Ba2BiSbO6 (R-3), -1% biaxial strain in the (0001) plane
functional: DFT-PBEsol
optical transition energy (median): 6.780 eV
E(ε) − E(0): 2.313 meV/atom
⟨σ∥⟩ (tension positive): -2.197 GPa

CsCuC2 (P4/mmm)
functional: HSE06+BSE
optical transition energy (median): 4.152 eV

ordered Na2Al0.5Ga0.5F5 (C2/m), +1.8% shear strain between [100] and [010]
functional: DFT (r2SCAN)
optical transition energy (median): 16.45 eV
E(ε) − E(0): 0.209 meV/atom
shear component of the stress tensor: 0.320 GPa

Y2Ga4ScAlN8 (Amm2)
functional: HLE16
optical transition energy (median): 6.596 eV

WSBr4 (tungsten thiotetrabromide) (P-1), on the lattice of WSCl4
functional: r2SCAN+rVV10
optical transition energy (median): 3.299 eV

FrNa2LiCu2P2 (C2/m)
functional: DFT-PBEsol
optical transition energy (median): 2.722 eV

LaY5Sc2O12 (P1)
functional: DFT-PBEsol
optical transition energy (median): 8.424 eV

Mg2PN3 (Cmc2_1), +0.75% uniaxial strain along [001]
functional: DFT-PBEsol
optical transition energy (median): 8.762 eV
E(ε) − E(0): 0.241 meV/atom
σ (uniaxial, tension positive): 1.064 GPa